tetragonal magnesium sulfide (space group P4/nmm, tetragonal) by DFT (PBEsol) -> calculated E<sub>g</sub> 2.6 eV
rhombohedral MoZrC<sub>2</sub> (space group R3m, rhombohedral) by HSE12s -> calculated E<sub>g</sub> 0.0 eV
orthorhombic ZnMg<sub>3</sub>O<sub>4</sub> (space group Cmmm, orthorhombic), -2% (001) biaxial strain by DFT-LDA -> calculated min. direct gap 3.844 eV
Pb3CdS4 (space group C2/m) by r2SCAN meta-GGA (remark: doubtful) -> CBM effective mass 0.26 m_0
triclinic Be<sub>2</sub>AsP<sub>7</sub> (space group P1, triclinic) by DFT (PBEsol) -> ΔH<sub>f</sub> -0.1 eV per atom
cubic SnInCu<sub>6</sub> (space group Fm-3m, cubic) by r2SCAN meta-GGA -> volume per atom 14 Å3/atom
cubic strontium scandate (space group Fd-3m, cubic) by revM06 -> calculated min. direct gap 7.710 eV
Sn3O4 (space group P21/c), +3.6% biaxial strain in the (100) plane by r2SCAN+rVV10 -> volume per atom 17 Å3/atom
tetragonal MnSr<sub>2</sub>O<sub>4</sub> (space group I4/mmm, tetragonal) by r2SCAN-L (remark: not the ground state) -> largest on-site spin moment 2.595 μ_B; vs measured: ordered moment = 2.42 μB (K2NiF4 type, for Mn, along c, neutron diffraction)
trigonal Ga<sub>3</sub>N<sub>2</sub>P (space group P31m, trigonal) by HSE06 hybrid DFT -> calculated E<sub>g</sub> 1.1 eV
monoclinic In<sub>4</sub>Ag<sub>4</sub>Sr<sub>3</sub>Ba (space group Pm, monoclinic) by HSE06 hybrid DFT -> ΔH<sub>f</sub> -0.4 eV per atom
CuAu-ordered copper indium sulfide, +3% (100) biaxial strain, out-of-plane dimension fixed by BEEF-vdW -> strain-induced change in total energy 15.69 meV atom⁻¹, direction-averaged in-plane stress σ<sub>ip</sub> (positive for tension) 3.634 GPa